{"compound": "amorphous indium gallium zinc oxide with an atomic ratio of In:Ga:Zn = 1:3:6", "system": "Zn atom (bonded to 4 O; 3.30 Å from the defect) at interstitial H (charge +1; as a hydroxyl; nearest metals Zn at 2.2 Å, Zn at 2.4 Å, Ga at 2.4 Å, In at 2.7 Å and Zn at 2.8 Å)", "method": "DFT (r2SCAN)", "remark": "such values missed their lab check; a learned potential made the glass", "quadrupole coupling C_Q of ⁶⁷Zn [MHz]": -19.1, "field-gradient asymmetry η": 0.73}
{"compound": "GaAs (gallium(III) arsenide)", "space_group": "F-43m, no. 216", "system": "substitutional Mg on the Ga site at the As core of the vacancy Frank partial, (111) stacking fault bounded by a 1/3⟨111⟩ partial running along ⟨110⟩, minimum-energy core found, linear defect density 1 per 16.0 Å", "method": "DFT (r2SCAN)", "remark": "not checked against measurements; includes the potential of a charged line, which depends on the cell", "transition level above the bulk valence band (+1/-1, at the core) [eV]": 0.42}
{"compound": "a single Al adatom at a B step (with a triangular microfacet), with Ti in every second site of its edge, of Al(111)", "method": "transition-state theory on r²SCAN+rVV10 with PBEsol's prefactor", "remark": "this method missed its lab check on barriers; the slab's magnetism may be an artefact; the added element's arrangement is assumed; the prefactor is assumed, and may be tenfold off", "rate per path of hopping along the step's foot (25 °C) [s⁻¹]": 4e+06, "rate per path of hopping along the step's foot (100 °C) [s⁻¹]": 6e+07, "rate per path of hopping along the step's foot (250 °C) [s⁻¹]": 1.3e+09, "rate per path of hopping along the step's foot (400 °C) [s⁻¹]": 7.3e+09}
{"compound": "one Si atom on free-standing monolayer h-BN with a four-atom hole (one N and its three neighbours) whose 6 rim atoms each carry one H", "method": "r²SCAN+rVV10", "remark": "barely checked against measurements", "binding energy (at its deepest site, against the free atom, positive if bound) [eV]": 0.93, "energy relative to an adatom on the pristine sheet (at its deepest site) [eV]": -0.19}
{"compound": "4H-carborundum", "system": "vacancy–Ga complex (VC–GaSi), ground-state configuration in each charge state", "method": "hybrid DFT (HSE06)", "remark": "not checked against measurements", "change in formation energy at a hydrostatic volume change of -1.5% (charge -1, Fermi level at the valence band top) [meV]": 27, "change in formation energy at a hydrostatic volume change of +1.5% (charge -1, Fermi level at the valence band top) [meV]": -37, "change in formation energy at -2% biaxial strain in the (001) plane (charge -1, Fermi level at the valence band top) [meV]": -230, "change in formation energy at +2% biaxial strain in the (001) plane (charge -1, Fermi level at the valence band top) [meV]": -239, "change in formation energy at -1% strain under uniaxial stress along [100] in the most favourable orientation (charge -1, Fermi level at the valence band top) [meV]": -150, "change in formation energy at +1% strain under uniaxial stress along [100] in the most favourable orientation (charge -1, Fermi level at the valence band top) [meV]": -123}
{"compound": "amorphous In-Ga-Zn oxide (In:Ga:Zn = 2:1:3)", "system": "O atom (of those within 4 Å) whose 1s level changes most at an O vacancy (charge +2)", "method": "LAK on r²SCAN geometries", "remark": "such values missed their lab check; a learned potential made the glass; some sites include a lasting rearrangement of the glass", "size of the quadrupole coupling C_Q of ¹⁷O (mean over the 7 sites where it's bonded to 1 In and 3 Zn) [MHz]": 2.20}
{"compound": "Ir", "space_group": "Fm-3m", "system": "step along [1-10] on the (110) surface, unreconstructed, one layer high, from the vicinal (3 3 -1) surface with terraces 5.8 Å wide", "method": "RPBE on rescaled PBEsol geometries", "remark": "rough, as it depends on the slab's thickness; such dipoles came out smaller than the few measured ones", "step dipole moment per period (positive if it lowers the work function) [D]": -0.055}
{"compound": "product complex of the gas-phase silylation Sc(acac)3 + SiH4 → Sc(SiH3)(acac)2 + Hacac", "system": "singlet; Hacac: acetylacetone (enol), acac: acetylacetonate", "method": "ωB97M-V//ωB97X-D3(BJ)", "remark": "not checked against measurements", "enthalpy at 298 K relative to the separated reactants [kJ/mol]": 173.4}
{"compound": "α-aluminium oxide", "system": "Zr–Hf complex (ZrAl–HfAl), charge +1, spin 1/2, about C3 symmetry, nucleus: O with 3 Al at 1.84 to 1.99 Å and 1 Zr at 2.02 Å, 2.02 Å from the atom with the most spin, mean of 3 alike", "method": "PBEsol on HSE06 geometries", "isotropic ¹⁷O hyperfine coupling a [MHz]": -1.76, "axial ¹⁷O hyperfine coupling b (A∥ = a + 2b) [MHz]": -2.48, "net spin on the atom (in its Voronoi cell) [electrons]": 0.022}
{"compound": "activated complex through which RhF6 and SiH2I2 exchange ligands in the gas phase to form RhF5I and SiH2FI", "system": "quartet path, step 2 of 2", "method": "ωB97X-D3(BJ)", "Si-F distance (bond that the reaction forms) [Å]": 1.63, "Si-F Mayer bond order (bond that the reaction forms)": 0.91}
{"compound": "α-cristobalite SiO2(101) slab with single (Q3) silanols at a coverage of 4.9 nm⁻²", "system": "surface O atom (bonded to H and Si, and to Mg of the adsorbate; level with the adsorbate-free surface's top heavy atom; one of 2 alike) beside the adsorbed product of the step O-Mg(C5H5)* + O3 → O-Mg(C5H5O3)* (earlier: MgCp2 binds at O-H and loses Cp as CpH), 0.61 nm⁻² coverage", "method": "r²SCAN on r²SCAN+rVV10 geometries", "remark": "the product may have lower forms", "Bader charge of O (ground state) [e]": -1.52, "Bader charge of O (with the core hole, counting its charge) [e]": -1.02}
{"compound": "the reaction Co(iPr-amd)2* → Co(iPr-amd)* + iPr-amd* on Co/Si-terminated CoSi2(110)", "system": "iPr-amd: N,N'-diisopropylacetamidinate", "method": "rev-vdW-DF2", "remark": "the surface itself rearranges; DFT didn't follow the whole path; further bonds break past the saddle", "Co-N distance in the transition state (breaking bond) [Å]": 3.02, "magnitude of the transition state's imaginary frequency (rigid slab) [cm-1]": 8, "net Bader charge on the adsorbate in the transition state [e]": -0.81, "zero-point correction to the forward barrier [eV]": -0.04}
{"compound": "the reaction Ni(Me-amd)2* → Ni(Me-amd)* + Me-amd* on Al/Ni-terminated NiAl(110) precovered with 11.0 H per nm²", "system": "1.64 nm² cell, Me-amd: N,N'-dimethylacetamidinate", "method": "harmonic transition-state theory on r²SCAN+rVV10//rev-vdW-DF2", "remark": "the same calculation in rev-vdW-DF2 missed its lab check on clean surfaces' barriers; the barrier may be far too high, as the path may not begin at the reactant's lowest pose; may be too fast, as any rise to the separated fragments isn't counted", "log10 of the forward rate constant in s⁻¹ (200 °C)": 1.2, "log10 of the forward rate constant in s⁻¹ (300 °C)": 3.4, "log10 of the forward rate constant in s⁻¹ (400 °C)": 5.0, "log10 of the reaction probability per collision from the gas (300 °C, if the layer doesn't block it)": 0.0}
{"compound": "clean Rh(111) surface", "system": "adsorbed product of the step WF6 → WF5* + F*, 1.01 nm⁻² coverage", "method": "r²SCAN on r²SCAN+rVV10 geometries", "remark": "the product may have lower forms", "work function with the adsorbate [eV]": 6.24}
{"compound": "CuAu-I ordered In0.5Ga0.5As", "space_group": "P-4m2, no. 115", "system": "Zn–Si complex (ZnGa–SiIn), ordered alloy with In and Ga on alternating (001) layers, whereas the actual alloy is largely random, charge 0, local symmetry C1", "method": "RPBE at r²SCAN's lattice", "mean distance from Si to 4 As neighbours (for the defect's Si, 64-site cell, one k-point) [Å]": 2.413}
{"compound": "luzonite Ga0.75Al0.25As", "space_group": "P-43m, no. 215", "system": "Pd at an interstitial site (Pd_i), chemically ordered alloy", "method": "r²SCAN with HSE06 band edges", "remark": "a lower state may be missing; less sure for a partly filled d or f shell; a charge may not be stable", "transition level above valence band (+1/0) [eV]": 0.10, "transition level below conduction band (+1/0) [eV]": 1.57}
{"compound": "reaction of adsorbed MoF6 with adsorbed SiH3 to adsorbed MoF5 and adsorbed SiH3F on Mo/Si-terminated tetragonal MoSi2(110)", "method": "rev-vdW-DF2", "remark": "this method missed its lab check; only an estimate, as no saddle converged", "activation barrier from the separately adsorbed reactants [eV]": 0.10}
{"compound": "GaSb(110) (clean surface)", "system": "etch step *Ga + *SbH2 + HCl(g) → *Ga-Cl + SbH3(g) (HCl turning SbH2 into SbH3; once the site has reacted with 2 HCl), in-plane cell area of 1.58 nm²", "method": "RPBE//r²SCAN+rVV10", "remark": "not checked against measurements; a higher saddle may lie on the way; the saddle covers only a later part of the step", "activation barrier (from the adsorbed state) [eV]": 0.81, "transition-state energy (relative to the separated reactants) [eV]": 0.81}
{"compound": "amorphous Ga-Zn mixed oxide with a molar Ga-to-Zn ratio of 5:1", "system": "O atom (bonded to 3 Ga and 1 Zn; 3.72 Å from the defect) at an O vacancy (charge +2; the missing O was bonded to 3 Ga; nearest metals Ga at 1.7 Å, Ga at 2.4 Å, Ga at 2.7 Å, Ga at 2.9 Å and Ga at 3.2 Å)", "method": "DFT (r2SCAN)", "remark": "not checked against measurements; a learned potential made the glass; without the cell's charged background, about 0.2 eV higher per unit of positive charge; with the core hole its sign may differ", "initial-state O 1s binding-energy shift (relative to its element's mean in the defect-free film) [eV]": 0.33, "initial-state O 1s binding-energy shift (relative to the same atom without the defect) [eV]": 0.17}
{"compound": "gas-phase dissociative ionization e⁻ + In(MeCp)Me → InMe + MeCp⁺ + 2 e⁻", "method": "CCSD(T)//ωB97X-D3(BJ)", "remark": "not checked against measurements; a ground state's spin is unsure", "thermochemical threshold energy at 0 K [eV]": 9.22}
{"compound": "Nb4N3", "space_group": "I4/mmm, no. 139", "system": "Pt diffusion via vacancies, on the Nb sublattice, in a pair with one Nb vacancy", "method": "DFT (r2SCAN)", "remark": "not checked against measurements; activation energies built on it missed their lab check", "migration barrier (within the (001) plane) [eV]": 4.00, "upper bound on the migration barrier (in all three dimensions) [eV]": 4.33, "top of the highest hop in which the guest moves (above the lowest guest-vacancy pair) [eV]": 1.93}
{"compound": "OH-terminated Si(111) (one OH per surface Si atom)", "system": "band of the umbrella of CH3 bonded to Si (3 modes per cell) at the reacting site after the step O-H* + SiMe3(NMe2) → O-SiMe3* + HNMe2, simulation cell of 1.2 nm²", "method": "rev-vdW-DF2", "remark": "an idealized termination; the product may have lower forms", "harmonic wavenumber (intensity-weighted mean) [cm-1]": 1234}
{"compound": "zinc-blende indium(III) phosphide", "system": "C–C complex (CP–CP), charge +1, spin 1/2, about Cs symmetry, nucleus: C with 1 C at 1.26 Å and 3 In at 2.34 to 2.57 Å, part of the defect, 5.12 Å from the atom with the most spin", "method": "r²SCAN on HSE06 geometries", "remark": "this charge is never the stable one", "net spin on the atom (in its Voronoi cell) [electrons]": -0.001}
{"compound": "Si(001)/SiO2/ZrO2 stack", "system": "Si atom (bonded to 2 O at 1.63 to 1.64 Å and 2 Si at 2.32 to 2.36 Å; 5.8 Å from the defect's centre; 0.5 Å into the Si from the Si/SiO2 interface at the channel's upper face) at interstitial H (charge -1; 2.8 Å into the amorphous SiO2 from the Si/SiO2 interface at the channel's upper face) in a stack", "method": "r²SCAN ΔSCF on HSE06 geometries", "remark": "atoms' shifts narrowly missed their lab check; one small model of the interface; atoms move off their sites; the frozen core made Si's shifts 12% too large in test molecules", "core-level Si 2p binding-energy shift (relative to the mean line inside the Si without the defect) [eV]": 1.65}